Computed values

optB88-vdW//rev-vdW-DF2 gives the reaction dmap* → CH3N(CH3)CH2C(CH3)O* + H* on Cu(111) (dmap: 1-dimethylamino-2-propoxide) (remark: the same calculation in rev-vdW-DF2 missed its lab check) a forward activation barrier from the adsorbed reactant of 1.22 eV. RPBE//rev-vdW-DF2 gives cleavage of hydrogen from surface-bound AlH(CH₃O), with Al(CH₃O) and H both staying adsorbed, on Al₃Ta(110) terminated by aluminum (remark: the saddle is mainly another motion than the bond's breaking; the top lies below the separated reactants or products) a forward activation barrier from the adsorbed reactant of 0.84 eV.